Simulation summary

LAK on r2SCAN geometries run on a-In–Ga–Zn–O with cation ratio In:Ga:Zn = 2:1:1, O atom (bonded to 2 In and 1 Zn; 3.59 Å from the defect) at interstitial H (charge +1; as a hydroxyl; nearest metals Zn at 2.3 Å, Ga at 2.4 Å, Zn at 2.9 Å, Zn at 3.0 Å and In at 3.0 Å) (remark: such values missed their lab check; a learned potential made the glass; the structure isn't a minimum in HSE06) finished: oxygen-17 quadrupolar coupling C_Q = 3.35 MHz
LAK on r2SCAN geometries run on amorphous Ga-Zn oxide (Ga:Zn = 1:1), O atom (bonded to 2 Ga and 1 Zn at 1.84 to 2.02 Å), defect-free, quenched sample 2 (remark: such values missed their lab check; a learned potential made the glass) finished: oxygen-17 quadrupolar coupling C_Q = 4.96 MHz
LAK on r2SCAN geometries run on glassy InGaZnO4, O atom (bonded to 1 In, 1 Ga and 2 Zn; 3.21 Å from the defect) at an O vacancy holding one H (charge -1; as H on metal; the missing O was bonded to 1 In and 2 Ga; nearest metals Ga at 1.5 Å, Zn at 1.6 Å, Zn at 2.3 Å, Ga at 2.5 Å and Ga at 3.0 Å) (remark: such values missed their lab check; a learned potential made the glass; metals trap two of the electrons, and in HSE06 such forms are almost never as stable as charge +1) finished: oxygen-17 quadrupolar coupling C_Q = -1.44 MHz
LAK on r2SCAN geometries run on a-In–Ga–Zn–O with cation ratio In:Ga:Zn = 1:3:2, O atom (bonded to 1 In, 1 Ga and 1 Zn at 1.86 to 2.32 Å), sample 2, generated by quenching, no defect introduced (remark: such values missed their lab check; a learned potential made the glass) finished: oxygen-17 quadrupolar coupling C_Q = -2.49 MHz